Calculated properties

gaseous LaFCl2⁺, doublet, cation of: dichlorofluorolanthanum | ωB97X-D3(BJ) | La-F distance: 2.058 Å | La-Cl distance (center to ligand): 2.670 Å | Cl-La-Cl angle: 59 degrees | Cl-La-F angle: 112 degrees
gaseous LaF3, name: lanthanum trifluoride | ωB97X-D3(BJ) | La-F distance (center to ligand): 2.156 Å | F-La-F angle: 117 degrees